First-principles data

crystal & system & theory & remark & log10 of the rate of crossing the barrier in s⁻¹ (from the gas at 1 Torr, per free site, 800 °C) & log10 of the rate of crossing the barrier in s⁻¹ (from the gas at 1 Torr, per free site, 1000 °C) \\
\hline
clean Si(001)-(2×1) surface & reaction SbH3(g) → SbH2* + H* (dissociative adsorption) at neighbouring atoms of two dimers in one row (bare Si and bare Si), surface supercell of 2.36 nm² & transition-state theory on rev-vdW-DF2//r2SCAN+rVV10 & r2SCAN+rVV10 missed its lab check on barriers; a state with two lone dangling bonds may have a lower, spin-polarized form & 4.3 & 4.0 \\